Computed values

Compound, Symmetry, Theory, Calculated minimum direct band gap [eV]
zinc indium gallium oxide (Zn₁₄InGa₃O₂₀), Cmc2₁, HSE06, 2.19